## SnZrTiHf [P4mm]
PET-OMat-S (machine-learned potential) results
volume: 21.0 Å³ per atom

## KNaHgTe2 [I-4m2]
r2SCAN meta-GGA results
electron effective mass: 0.11 electron masses

## ScRbGeBr2Cl4 [C2]
DFT (PBEsol) results
static dielectric constant: 10.7

## Hg3S2Te [P3m1]
DFT (PBEsol) results
remark: without LO-TO splitting
highest zone-center phonon: 268 cm⁻¹

## Hg3ZnS2Te2 [R3m]
DFT (PBEsol) results
remark: without LO-TO splitting
highest zone-center phonon: 272 cm⁻¹

## ZnCuNiSc [F-43m]
DFT (PBEsol) results
bulk modulus: 127 GPa

## In3AlNSb3 [Amm2]
PET-OMAD-S (machine-learned potential) results
lowest optical phonon at the zone centre (negative if imaginary): 21.99 cm⁻¹

## ZnLiCu2La4Si4 [Imm2]
SevenNet-l3i5 (machine-learned potential) results
bulk modulus: 77 GPa